face-centered cubic Pt, P = 3 GPa / DFT-PBE / density of states within about 0.2 eV of the Fermi level 1.838 states/eV per atom / mean Fermi velocity 4.201 10⁵ m/s / Drude plasma energy (mean over directions) 8.610 eV / resistivity times mean free path, ρλ (mean over directions) 3.549 10⁻¹⁶ Ω m²; vs experiment: Pt (fcc, Fm-3m) at ambient pressure: plasma energy = 5.15 eV (optical)
hcp Cu, +1% (11-20) biaxial strain / WC / density of states within about 0.2 eV of the Fermi level 0.325 states/eV per atom / mean Fermi velocity 9.673 10⁵ m/s
CuSe, sheet / PBEsol+SOC / density of states within about 0.2 eV of the Fermi level 0.735 states/eV per atom
NbPt2S6 [C2/m, No. 12] / PBE+D3(BJ) / density of states within about 0.2 eV of the Fermi level 0.551 states/eV per atom
GeWO5 [Amm2, No. 38] / DFT-PBE / density of states within about 0.2 eV of the Fermi level 0.121 states/eV per atom
TiSnS2Se2, isolated sheet, using the TiReS2Se2 cell parameters / DFT-PBE / density of states within about 0.2 eV of the Fermi level 0.461 states/eV per atom
Cu2ZnSnO4 [P-3m1, No. 164], +2.25% equibiaxial strain in (0001), other strain components zero / AM05 / density of states within about 0.2 eV of the Fermi level 0.612 states/eV per atom / largest spin moment on one atom 0.000 μB
Co3Pt2Ni3 [P-4m2, No. 115], -1.6% (001) biaxial strain / rSCAN / density of states within about 0.2 eV of the Fermi level 0.795 states/eV per atom / spin polarisation near the Fermi level -61.18 % / largest spin moment on one atom 2.079 μB
Cr2CoTl [Fm-3m] / optB86b-vdW / density of states within about 0.2 eV of the Fermi level 1.556 states/eV per atom / mean Fermi velocity 1.814 10⁵ m/s / spin polarisation near the Fermi level 51.50 % / largest spin moment on one atom 2.788 μB
VNbS4 [Cmmm] / DFT-PBEsol / density of states within about 0.2 eV of the Fermi level 0.648 states/eV per atom
α-Sr2VO4, -1.5% (110) biaxial strain / vdW-DF-cx / density of states within about 0.2 eV of the Fermi level 0.326 states/eV per atom / spin polarisation near the Fermi level 82.67 % / largest spin moment on one atom 0.723 μB
RbI3 [I4/mmm, No. 139] / DFT-PBEsol (remark: doubtful) / density of states within about 0.2 eV of the Fermi level 0.745 states/eV per atom
AgTiCo6C2 [P4/mmm, No. 123] / DFT-r2SCAN / density of states within about 0.2 eV of the Fermi level 0.451 states/eV per atom / spin polarisation near the Fermi level -18.09 % / largest spin moment on one atom 1.581 μB
Ta3W3N4 [P4mm, No. 99], under uniaxial strain of +0.75% in the [001] direction / r2SCAN+rVV10 / density of states within about 0.2 eV of the Fermi level 0.260 states/eV per atom
Fe3PtPd2 [P4/mmm] / LDA (VWN) / density of states within about 0.2 eV of the Fermi level 0.695 states/eV per atom / spin polarisation near the Fermi level -54.11 % / largest spin moment on one atom 2.909 μB
PdCoGeSi [P4mm] / AM05 / density of states within about 0.2 eV of the Fermi level 0.542 states/eV per atom / mean Fermi velocity 3.294 10⁵ m/s / largest spin moment on one atom 0.101 μB